Relaxed structures from a DFT study of C on P's site at the P core of the 30° Shockley partial in InP (F-43m)

They can include metastable forms and reference structures, such as a clean host or a free molecule. Learned potentials proposed many of the starting structures, and made any amorphous part.

The defect in the dipole's cell (CIn288P287, net moment 1 μB), relaxed in r2SCAN:
576
Lattice="22.3452 -20.4671 0.9988 21.172 20.4671 -0.9253 0 0 16.707" pbc="T T T"
P 13.008 9.786 -0.404
In 27.553 7.247 -0.252
P 27.54 9.802 -0.255
In 15.436 10.628 -0.277
In 29.936 10.708 -0.34
P 15.469 13.194 -0.254
P 17.888 6.374 -0.227
P 25.15 6.383 -0.193
In 20.306 7.219 -0.191
P 20.285 9.777 -0.207
In 22.699 10.626 -0.202
P 22.703 13.182 -0.164
In 17.896 14.041 -0.175
In 25.113 14.034 -0.197
In 25.212 3.828 -0.13
P 17.972 16.601 -0.084
P 25.15 16.588 -0.115
In 20.402 17.467 -0.061
In 15.805 0.393 0.036
In 22.932 0.414 0.029
P 13.489 -0.574 0.138
In 27.99 -2.984 0.242
In 13.225 -3.178 0.323
P 30.528 -7.233 0.395
P 32.974 -3.747 0.378
In 32.948 -6.333 0.488
In 11.185 -6.204 0.486
C 11.193 -4.021 0.476
P 8.8 -7.223 0.622
In 6.383 -3.033 0.741
In 35.417 -2.945 0.842
P 6.401 -0.461 0.873
In 4.077 0.46 0.992
P 42.956 -0.439 1.093
In 40.564 0.427 1.154
P 4.415 2.998 1.245
P 35.63 -0.402 1.263
In 6.873 3.815 1.307
P 6.925 6.378 1.423
In 35.942 3.912 1.513
P 9.991 -0.688 1.627
P 35.969 6.456 1.554
In 9.362 7.197 1.618
P 11.891 2.91 1.718
P 33.534 3.14 1.705
In 31.143 7.307 1.701
P 31.132 9.847 1.729
In 11.796 10.664 1.666
In 14.297 3.815 1.843
P 14.244 6.376 1.764
P 28.763 6.397 1.83
P 16.655 9.785 1.822
In 26.319 10.635 1.837
In 28.813 3.842 1.894
P 21.524 6.375 1.905
In 16.667 7.224 1.85
In 23.934 7.226 1.895
P 23.91 9.781 1.883
In 19.076 10.631 1.879
P 19.096 13.191 1.917
P 26.316 13.186 1.875
In 21.514 14.043 1.933
P 31.287 -0.452 2.026
P 19.177 2.97 1.955
P 26.423 2.971 1.962
In 21.588 3.819 1.971
P 21.578 16.602 2.025
In 23.996 17.463 1.996
P 24.172 -0.443 2.115
In 12.241 0.388 2.124
In 19.33 0.419 2.135
In 26.566 0.419 2.081
In 21.943 -16.618 2.246
In 10.128 -3.243 2.245
P 16.932 -0.432 2.185
P 19.532 -17.481 2.291
P 22.007 -14.061 2.334
In 24.425 -13.212 2.341
In 21.988 -6.392 2.34
P 21.919 -3.837 2.264
In 17.037 -2.988 2.279
In 24.331 -2.995 2.274
In 33.531 0.672 2.265
In 17.204 -13.179 2.394
P 24.445 -10.652 2.373
P 17.199 -10.63 2.424
In 19.607 -9.788 2.376
In 26.867 -9.811 2.419
P 19.578 -7.234 2.358
P 26.856 -7.249 2.388
P 14.644 -3.847 2.374
P 29.233 -3.838 2.363
In 31.655 -2.969 2.41
In 12.358 -9.753 2.542
In 14.732 -6.393 2.459
In 29.277 -6.401 2.464
P 31.728 -10.691 2.564
P 12.324 -7.209 2.558
P 34.165 -7.223 2.603
In 7.544 -6.418 2.696
In 36.601 -6.407 2.824
P 7.655 -3.878 2.75
In 7.863 0.389 2.794
P 36.663 -3.842 2.911
In 39.114 -3.012 3.011
P 2.975 -0.441 3.096
P 39.371 -0.46 3.23
In 0.59 0.434 3.155
In 36.996 0.396 3.325
P 8.143 2.906 3.377
P 37.107 2.972 3.562
In 10.594 3.714 3.744
P 10.586 6.303 3.729
In 34.769 7.302 3.654
In 32.36 4.007 3.808
P 32.344 6.527 3.794
In 13.002 7.206 3.834
P 13.008 9.783 3.774
In 29.927 10.672 3.83
In 27.553 7.245 3.921
P 27.527 9.796 3.919
In 15.433 10.633 3.901
P 15.459 13.2 3.926
P 15.523 2.965 3.971
P 30.026 2.979 3.971
In 17.947 3.813 4.028
In 25.21 3.825 4.043
P 17.887 6.373 3.951
P 25.151 6.38 3.981
In 20.306 7.222 3.987
P 20.29 9.781 3.968
In 22.706 10.636 3.973
P 22.724 13.195 4.011
In 17.887 14.039 4.007
In 25.137 14.055 3.973
P 25.227 16.616 4.048
In 30.101 0.408 4.131
P 22.811 2.968 4.067
P 17.951 16.599 4.107
In 20.378 17.461 4.121
P 27.727 -0.454 4.207
P 20.576 -0.439 4.209
In 15.646 0.415 4.237
In 22.969 0.416 4.195
P 23.134 -17.475 4.333
In 25.559 -16.618 4.339
In 20.693 -2.992 4.341
In 18.332 -16.617 4.39
P 25.63 -14.059 4.434
In 20.8 -13.204 4.428
P 23.205 -7.242 4.437
In 18.368 -6.388 4.448
P 18.288 -3.836 4.362
P 25.559 -3.848 4.382
In 27.977 -3 4.425
P 13.216 -0.449 4.364
P 18.39 -14.058 4.47
In 28.058 -13.218 4.501
P 28.091 -10.652 4.519
P 20.812 -10.646 4.463
In 15.995 -9.791 4.524
In 23.226 -9.8 4.458
P 15.971 -7.245 4.519
In 25.623 -6.405 4.465
In 13.465 -3.011 4.474
P 13.586 -10.624 4.599
In 30.518 -9.805 4.632
P 30.531 -7.228 4.572
P 11.045 -3.77 4.625
P 32.988 -3.742 4.553
In 11.129 -6.349 4.659
In 32.952 -6.331 4.664
P 8.739 -7.25 4.786
In 6.491 -3.013 4.867
In 35.453 -2.986 5.007
P 6.747 -0.446 4.989
In 4.306 0.419 5.128
In 33.565 0.665 5.201
P 42.883 -0.444 5.286
P 35.811 -0.465 5.438
In 40.5 0.433 5.363
P 4.452 2.977 5.409
In 6.894 3.804 5.457
P 6.936 6.371 5.584
In 35.96 3.917 5.663
P 35.971 6.46 5.73
In 9.367 7.198 5.786
In 11.797 10.666 5.842
P 11.842 2.882 5.926
P 33.566 3.117 5.858
P 14.231 6.358 5.946
In 31.136 7.306 5.905
P 31.129 9.844 5.912
In 14.272 3.79 6.033
In 28.804 3.842 6.042
P 28.755 6.396 6.005
In 16.657 7.214 6.026
P 16.652 9.778 5.996
In 26.313 10.626 6.015
P 19.188 2.974 6.129
P 26.415 2.969 6.138
In 21.597 3.821 6.146
P 21.526 6.376 6.08
In 23.936 7.223 6.069
P 23.905 9.778 6.059
In 19.075 10.626 6.054
P 19.101 13.186 6.088
P 26.306 13.177 6.056
In 21.519 14.044 6.103
In 24.011 17.474 6.145
P 31.455 -0.392 6.198
P 21.592 16.603 6.186
P 16.965 -0.438 6.283
P 24.15 -0.446 6.31
In 19.356 0.423 6.271
In 26.539 0.417 6.288
In 21.931 -16.614 6.427
P 21.912 -3.838 6.446
P 19.516 -17.477 6.471
P 22.001 -14.056 6.512
In 24.418 -13.201 6.519
P 24.445 -10.642 6.55
P 19.577 -7.233 6.542
In 21.987 -6.393 6.522
P 14.706 -3.858 6.54
P 29.254 -3.819 6.537
In 17.094 -2.992 6.454
In 24.325 -2.998 6.454
In 17.208 -13.18 6.572
P 17.199 -10.631 6.609
In 19.607 -9.787 6.555
In 26.868 -9.802 6.599
P 26.864 -7.239 6.565
In 14.755 -6.41 6.607
In 29.287 -6.386 6.64
In 31.677 -2.927 6.579
In 12.107 0.391 6.556
P 31.73 -10.69 6.738
In 12.375 -9.814 6.698
P 12.357 -7.272 6.697
P 34.163 -7.222 6.781
In 7.539 -6.452 6.896
In 9.943 -3.113 6.878
In 36.598 -6.404 7.012
P 7.54 -3.907 6.987
P 36.65 -3.839 7.116
In 39.095 -2.993 7.2
P 3.011 -0.429 7.184
In 7.692 0.435 7.223
In 0.618 0.434 7.272
P 39.294 -0.435 7.444
In 36.907 0.475 7.573
P 8.095 2.959 7.579
P 9.939 -0.641 7.737
P 37.095 3.024 7.752
In 34.761 7.294 7.838
In 10.565 3.736 7.944
P 10.577 6.319 7.908
P 13.008 9.788 7.95
In 32.357 3.908 7.961
P 32.355 6.457 7.964
In 12.998 7.212 8.012
In 29.911 10.649 8.013
P 15.554 2.973 8.144
P 29.997 3.003 8.14
P 17.895 6.388 8.127
In 27.544 7.227 8.102
P 20.287 9.783 8.146
P 27.515 9.779 8.098
In 15.437 10.63 8.077
P 15.47 13.195 8.1
In 30.182 0.462 8.245
P 22.808 2.966 8.248
In 17.964 3.834 8.2
In 25.21 3.821 8.224
P 25.141 6.375 8.161
In 20.313 7.227 8.163
In 22.701 10.63 8.152
P 22.706 13.186 8.189
In 17.898 14.042 8.178
In 25.116 14.036 8.154
P 25.144 16.591 8.236
P 17.977 16.603 8.269
In 20.408 17.468 8.293
P 20.532 -0.433 8.397
P 27.794 -0.436 8.363
In 15.856 0.436 8.391
In 22.933 0.413 8.383
P 23.143 -17.476 8.498
In 25.57 -16.619 8.496
In 20.694 -2.986 8.527
P 13.521 -0.483 8.495
In 18.336 -16.61 8.576
P 25.634 -14.06 8.599
In 20.801 -13.2 8.609
P 20.815 -10.643 8.64
In 23.229 -9.797 8.637
P 23.212 -7.239 8.614
In 18.359 -6.387 8.63
In 25.63 -6.398 8.641
P 18.289 -3.831 8.563
P 25.568 -3.839 8.557
In 27.987 -2.985 8.595
P 18.391 -14.053 8.651
In 28.065 -13.229 8.667
P 28.092 -10.661 8.693
In 15.984 -9.789 8.705
P 15.954 -7.236 8.702
P 30.528 -7.232 8.749
P 32.973 -3.746 8.731
In 13.547 -3.04 8.654
P 13.572 -10.623 8.798
In 30.518 -9.809 8.807
In 11.18 -6.561 8.837
In 32.948 -6.333 8.842
P 11.222 -4.047 8.842
P 8.74 -7.281 8.973
In 6.366 -3.01 9.085
In 35.417 -2.944 9.195
P 6.402 -0.446 9.222
In 4.069 0.463 9.344
P 42.958 -0.439 9.446
In 40.565 0.428 9.507
P 35.629 -0.401 9.617
P 4.412 3 9.598
In 6.867 3.826 9.659
P 6.924 6.385 9.776
In 35.941 3.915 9.87
P 35.966 6.459 9.917
P 9.982 -0.651 9.982
In 9.363 7.199 9.972
In 11.797 10.665 10.02
P 11.893 2.915 10.074
P 33.533 3.141 10.061
P 14.245 6.38 10.118
In 31.142 7.297 10.058
P 31.131 9.836 10.086
In 14.301 3.82 10.201
In 28.813 3.837 10.249
P 28.76 6.391 10.185
In 16.668 7.227 10.206
P 16.656 9.787 10.177
P 23.906 9.78 10.238
In 19.078 10.633 10.234
In 26.315 10.631 10.195
P 26.312 13.184 10.23
P 19.181 2.974 10.31
P 26.421 2.969 10.317
In 21.591 3.821 10.326
P 21.524 6.376 10.259
In 23.934 7.225 10.25
P 19.098 13.193 10.27
In 21.516 14.045 10.288
P 31.287 -0.451 10.381
In 26.566 0.416 10.436
P 21.584 16.603 10.38
In 24.004 17.465 10.359
P 16.942 -0.429 10.543
P 24.171 -0.444 10.47
In 12.246 0.4 10.504
In 19.34 0.423 10.493
P 19.532 -17.481 10.644
In 21.943 -16.618 10.599
P 21.916 -3.836 10.626
In 24.329 -2.996 10.631
In 33.531 0.672 10.62
P 22.006 -14.06 10.687
In 24.425 -13.212 10.694
P 24.444 -10.652 10.726
In 19.607 -9.787 10.732
P 19.579 -7.233 10.716
P 26.855 -7.249 10.742
In 21.99 -6.391 10.696
P 29.231 -3.838 10.716
In 17.093 -2.984 10.66
In 17.203 -13.181 10.751
P 17.198 -10.631 10.784
In 26.866 -9.811 10.773
In 14.75 -6.401 10.804
In 29.277 -6.401 10.817
P 14.702 -3.847 10.772
In 31.654 -2.969 10.763
P 31.728 -10.689 10.917
In 12.375 -9.808 10.922
In 9.981 -3.114 10.857
P 12.355 -7.264 10.963
P 34.165 -7.223 10.956
In 7.545 -6.438 11.078
P 7.57 -3.888 11.127
In 36.601 -6.406 11.177
In 7.837 0.419 11.155
P 36.665 -3.842 11.264
In 39.117 -3.013 11.364
P 2.977 -0.44 11.452
In 0.59 0.433 11.508
P 39.372 -0.46 11.583
In 36.996 0.396 11.679
P 8.14 2.924 11.73
P 37.108 2.972 11.917
In 34.77 7.304 12.025
In 10.598 3.716 12.105
P 10.586 6.304 12.083
P 13.008 9.784 12.128
In 32.36 4.008 12.165
P 32.344 6.528 12.153
In 13.002 7.206 12.19
In 29.928 10.672 12.188
P 15.522 2.964 12.326
P 30.026 2.979 12.328
P 17.887 6.372 12.306
P 25.151 6.38 12.336
In 20.305 7.222 12.342
In 27.553 7.245 12.276
P 20.29 9.781 12.323
P 27.527 9.796 12.274
In 15.433 10.633 12.256
In 22.706 10.635 12.33
P 15.459 13.2 12.279
In 25.137 14.055 12.334
P 22.812 2.968 12.423
In 17.946 3.812 12.383
In 25.211 3.825 12.398
P 22.724 13.195 12.365
In 17.887 14.039 12.361
P 25.226 16.616 12.418
In 30.102 0.408 12.486
P 17.953 16.599 12.46
In 20.379 17.461 12.476
P 27.727 -0.454 12.562
P 20.577 -0.439 12.568
In 15.643 0.414 12.595
In 22.97 0.416 12.551
P 23.134 -17.475 12.686
In 18.333 -16.618 12.745
In 25.558 -16.616 12.694
P 25.56 -3.848 12.737
In 20.695 -2.992 12.711
P 13.212 -0.449 12.729
P 18.39 -14.058 12.825
P 25.63 -14.058 12.787
In 20.801 -13.204 12.782
P 20.812 -10.646 12.817
In 23.227 -9.8 12.812
P 23.205 -7.242 12.792
In 18.369 -6.388 12.807
In 25.624 -6.405 12.819
P 18.29 -3.835 12.756
In 27.977 -2.999 12.78
In 28.058 -13.217 12.857
P 28.091 -10.652 12.873
In 15.994 -9.787 12.884
P 15.971 -7.24 12.878
P 30.531 -7.228 12.925
P 32.988 -3.742 12.906
In 13.463 -3.011 12.852
P 13.588 -10.623 12.996
In 30.518 -9.805 12.986
In 11.129 -6.346 13.035
In 32.952 -6.331 13.018
P 11.048 -3.767 13.089
P 8.74 -7.25 13.158
In 6.489 -3.007 13.28
P 6.744 -0.442 13.348
In 35.453 -2.986 13.36
In 4.303 0.421 13.488
P 42.885 -0.445 13.64
In 33.566 0.665 13.555
In 40.501 0.432 13.716
P 35.812 -0.466 13.791
P 4.45 2.978 13.764
In 6.894 3.802 13.822
P 6.936 6.369 13.94
In 35.962 3.914 14.02
P 35.975 6.457 14.092
In 9.367 7.198 14.142
P 33.567 3.117 14.213
In 11.796 10.666 14.196
P 11.84 2.87 14.28
P 14.229 6.352 14.3
In 31.138 7.319 14.262
P 31.13 9.856 14.27
In 14.265 3.782 14.39
In 28.805 3.848 14.397
P 21.525 6.374 14.434
P 28.759 6.402 14.36
In 16.655 7.21 14.381
In 23.935 7.223 14.424
P 16.651 9.775 14.35
P 23.907 9.777 14.414
In 19.073 10.624 14.409
In 26.316 10.626 14.374
P 19.099 13.184 14.442
P 26.305 13.176 14.413
P 19.183 2.97 14.484
P 26.417 2.972 14.492
In 21.593 3.818 14.502
In 21.517 14.043 14.459
P 21.588 16.602 14.543
In 24.007 17.472 14.51
P 16.954 -0.443 14.639
P 31.456 -0.392 14.552
In 19.345 0.417 14.627
In 26.54 0.419 14.642
P 24.152 -0.445 14.665
P 19.518 -17.478 14.824
In 21.932 -16.614 14.78
P 21.917 -3.839 14.808
In 17.038 -2.997 14.834
In 24.328 -2.997 14.811
P 22.002 -14.057 14.865
In 17.209 -13.177 14.927
In 24.419 -13.201 14.873
P 24.446 -10.643 14.903
In 19.608 -9.787 14.911
P 19.576 -7.233 14.9
P 26.865 -7.24 14.919
In 21.986 -6.394 14.878
P 29.255 -3.819 14.891
In 31.678 -2.927 14.933
In 12.091 0.377 14.937
P 17.2 -10.628 14.966
In 26.869 -9.803 14.953
In 14.737 -6.389 14.954
In 29.288 -6.386 14.994
P 14.642 -3.844 14.953
P 31.729 -10.69 15.091
In 12.361 -9.754 15.08
P 12.334 -7.211 15.102
P 34.163 -7.222 15.135
In 7.536 -6.442 15.279
In 36.598 -6.404 15.365
P 7.592 -3.903 15.364
P 36.65 -3.84 15.469
In 10.065 -3.234 15.477
P 3.01 -0.43 15.541
In 39.095 -2.994 15.553
In 0.618 0.434 15.627
In 7.706 0.412 15.587
P 39.295 -0.437 15.797
In 36.909 0.471 15.926
P 8.098 2.944 15.935
P 9.94 -0.676 16.095
P 37.098 3.019 16.106
In 34.759 7.307 16.191
In 10.565 3.732 16.296
In 32.358 3.912 16.314
P 10.576 6.316 16.261
P 32.356 6.461 16.318
In 12.996 7.209 16.365
P 15.538 2.943 16.498
P 29.998 3.006 16.494
In 30.183 0.465 16.598
P 22.81 2.969 16.601
In 17.947 3.816 16.553
P 27.795 -0.435 16.716
P 20.53 -0.433 16.75
P 23.143 -17.477 16.852
In 18.337 -16.611 16.929
In 25.57 -16.62 16.852
P 18.278 -3.833 16.916
P 25.573 -3.839 16.911
In 20.683 -2.986 16.88
P 18.393 -14.054 17.004
P 25.634 -14.061 16.953
In 20.803 -13.201 16.962
In 28.066 -13.231 17.024
P 28.092 -10.662 17.047
P 20.817 -10.644 16.994
In 23.231 -9.798 16.991
P 23.214 -7.24 16.968
In 18.346 -6.388 16.984
In 25.631 -6.398 16.995
In 15.981 -9.774 17.058
P 15.94 -7.226 17.055
P 13.57 -10.61 17.152
In 30.518 -9.81 17.161
